When an O atom (bonded to 2 In and 1 Zn; 3.93 Å from the defect) at an O vacancy holding one H (charge -1; as H on metal; the missing O was bonded to 2 In, 1 Ga and 1 Zn; nearest metals Ga at 1.7 Å, Zn at 2.6 Å, In at 2.6 Å, In at 3.0 Å and Zn at 3.4 Å) in amorphous InGaZnO4 of low density (4.75 g/cm³) is calculated with r²SCAN (remark: not checked against measurements; a learned potential made the glass; it may ionize in a larger cell; metals trap two of the electrons, and in HSE06 such forms are almost never as stable as charge +1; includes a lasting rearrangement of the glass; without the cell's charged background, about 0.2 eV higher per unit of positive charge; with the core hole its sign may differ), the O 1s XPS binding energy shift (initial-state approximation) referenced to the mean of all O sites in the defect-free film is -0.05 eV and the initial-state ΔBE(O 1s) vs. the same atom without the defect is -0.01 eV.